crystal, system, method, remark, "log10(sr) at 300 °C, with sr the reactive sticking coefficient without blocking by the layer"
the reaction MoCp2Cl2* → MoCp2Cl* + Cl* on Mo(110) precovered with 5.7 CH3 per nm², 1.75 nm² cell, harmonic transition-state theory on RPBE//rev-vdW-DF2, "any barrier to entering the layer is left out; may be too fast, as any rise to the separated fragments isn't counted", -20.4